formula	system	theory	remark	E_vac − E_CBM [eV]
GeSb₂Te₄	free-standing 2D crystal	DFT (LDA)	doubtful	4.4
GaS	free-standing 2D crystal, bilayer, parallel stacking, S over S	HSE06@PBE	-	3.6
MoS₂	free-standing 2D crystal	rev-vdW-DF2	-	4.3
MoTe₂	free-standing 2D crystal, two stacked monolayers, same orientation, tellurium over hollow sites	r²SCAN+rVV10	doubtful	3.9
Bi₂Te₃	free-standing 2D crystal, 2L, θ = 180°, Te atop Te	r²SCAN+rVV10	-	4.4
InGaSSe	sheet	PBE+rVV10L	doubtful	4.5
ScBiSe₂Te	free-standing 2D crystal, bilayer, one layer rotated by 180°, Te over deeper-lying Se	hybrid DFT (HSE06)	doubtful	3.6
Bi₂SeTe₂	free-standing 2D crystal	r²SCAN+D3(BJ)	doubtful	4.7
CaCl₂	free-standing 2D crystal, 2L, θ = 180°, Cl atop Cl	optB88-vdW	-	2.7
InTe	sheet, two layers, turned 180°, Te over In	DFT (LDA)	-	4.2
NiBr2	sheet, two layers, parallel, Br over a deeper Br	DFT (LDA)	-	5.6
GaSe	free-standing 2D crystal, bilayer, 180° twist, Se above a hollow site	PBEsol+D3(BJ)	-	3.8
PtS₂	free-standing 2D crystal	hybrid DFT (HSE06)	-	4.4
GaTe	free-standing 2D crystal, two stacked monolayers, same orientation, tellurium over hollow sites	PBE+D3(BJ)	doubtful	3.9
MoSeTe	free-standing 2D crystal, bilayer, 180° twist, Te above a hollow site	DFT (LDA)	doubtful	4.8
WS₂	free-standing 2D crystal	DFT (LDA)	-	4.0